With r2SCAN, we obtain for layered hexagonal (held flat) AlN (stress-free) (remark: not checked against measurements) a total energy difference with respect to the wurtzite phase of 227.4 meV per formula unit. Calculations on gaseous MoH3 (name: molybdenum trihydride) with binary-encounter-Bethe (BEB) theory on Hartree-Fock orbitals with an ωB97M-V threshold (remark: not checked against measurements; Hartree-Fock's electronic state may differ from DFT's) yield a peak electron-impact TICS of 6.81 Å² and an E(σ_max) for electron-impact ionization of 64 eV. With r2SCAN+rVV10, we obtain for tetragonal (P42/nmc) ZrO2 with La on 6.25% of the cation sites and compensating vacancies on 1.56% of the O sites (clamped to the polar phase's (111) plane at -2% biaxial strain, in its own lowest orientation, one quasi-random Zr30La2O63 cell) (remark: this method missed its lab check; functionals disagree widely) an average low-frequency dielectric constant at constant strain of 93.4, a clamped out-of-plane static dielectric constant, with the fourfold axis tilted about 55° from the normal of 158.3, a smallest principal value of εr^S (static) of 20.9, an intermediate principal component of the static permittivity tensor (clamped) of 41.0 and an ε_max^S (static, largest principal value) of 218.2. Calculations on wurtzite AlN with 16.7% Lu on the cation sublattice ((0001) growth plane, +1% biaxial strain, one quasi-random Al40Lu8N48 simulation cell, free of domain walls) with r2SCAN (remark: not checked against measurements) yield a stiffness tensor element c11 of 321 GPa, a stiffness tensor element c12 of 128 GPa, a stiffness tensor element c13 of 117 GPa, a stiffness tensor element c33 of 269 GPa and a stiffness tensor element c44 of 109 GPa. Calculations on bond cleavage in Ta(NH3)Cl3* yielding Ta(NH3)Cl2* + Cl* on ε-TaN(10-11) terminated by N atoms with optB88-vdW//rev-vdW-DF2 (remark: the same calculation in rev-vdW-DF2 missed its lab check) yield a transition-state energy relative to the adsorbed reactant of 0.22 eV. Calculations on the reaction O-H* + (O)2AlMe* → (O)3Al* + CH4 (later ligand exchange; following O-H* + AlMe3 → O-AlMe2* + CH4 and then O-H* + O-AlMe2* → (O)2AlMe* + CH4; the grafted Al is bonded to two O and one OH of the surface) on OH-covered a-SiO2 with 4.1 OH nm⁻² (1.45 nm² surface cell) with rev-vdW-DF2//r2SCAN+rVV10 (remark: r2SCAN+rVV10 missed its lab check on barriers; one patch of a glass that a learned potential made) yield an activation barrier of 0.98 eV. Calculations on Ag at the Σ3 (112)[1-10] symmetric tilt grain boundary in fcc Cu (substituting for Cu, 3.19 solute atoms per nm²) with PBEsol + Landauer transport (remark: the same calculation in r2SCAN missed its lab check on pure metals' clean boundaries; may not be converged) yield an increase in resistance-area product over the clean boundary of 0.037 fΩ m², an area-normalized resistance of 0.141 fΩ m², a mean electron reflection probability of 13.8 % and a Landauer conductance per unit area of 0.9732 ×10¹⁵ S/m². With r2SCAN, we obtain for a Zn-vacancy complex (ZnNb–VNb) in niobium metal (in the lowest-energy configuration along its migration path) (remark: the same calculation in PBEsol missed its lab check) a lowest eigenvalue of the elastic dipole tensor (positive for lattice expansion) of -14.0 eV, a P2, elastic dipole tensor eigenvalue with P1 ≤ P2 ≤ P3 (positive for expansion) of -14.0 eV and a highest principal component of the elastic dipole tensor, P_max (positive for expansion of the host) of -11.1 eV.